Calculated properties

Compound & Space group & System & Theory & Remark & Result \\
\hline
Mn2AlSi & P4/mmm & neutral Mn vacancy, 32-atom cell, from the pure elements & PBEsol & - & formation energy 0.99 eV \\
pyrite-type PdN$_2$ & Pa$\bar{3}$, #205 & As replacing Pd (AsPd), with 25% arsenic & HSE06 & doubtful: a missing or small moment may come from starting with too little spin, or none & calculated gap between filled and empty levels 0.000 eV \\
Ti$_3$NbSi$_2$ & Fmm2, #42 & - & mBEEF & - & density of states within about 0.4 eV of the Fermi level 0.563 states/eV per atom; energy of mixing from Ti2Si and Nb2Si in the I4/mcm structure -20.32 meV/atom \\
Ba$_2$CaSeO$_6$ & Fm$\bar{3}$m, #225 & La replacing Ca (LaCa), on 1 of 4 sublattice sites & rev-vdW-DF2 & - & calculated widest gap near the Fermi level 1.481 eV; calculated gap between filled and empty levels 0.000 eV \\
Au$_5$In & P4/mmm, #123 & Zn replacing Au (ZnAu) (next to 9 Au and 1 In), on 1 of 20 sublattice sites & PBEsol & - & substitution energy -0.33 eV \\
CaIn$_2$ & P6$_3$/mmc, #194 & (11$\bar{2}$0) facet, slab thickness = 7.3 Å & vdW-DF & doubtful: the cells may differ in a second way, such as a distortion that only some of them made, so their differences needn't come from the stated change & work function 3.42 eV \\
1T-TiTe2 & P-3m1 & Ir substituting for Ti, 1 in 9 & r2SCAN+rVV10 & - & density of states within about 0.4 eV of the Fermi level 0.383 states/eV per atom \\
LaAg$_5$ & F$\bar{4}$3m, #216 & neutral B at an interstitial site (B$_{i}$), 24 atoms per supercell & r2SCAN+SOC & - & density of states within about 0.4 eV of the Fermi level 0.452 states/eV per atom \\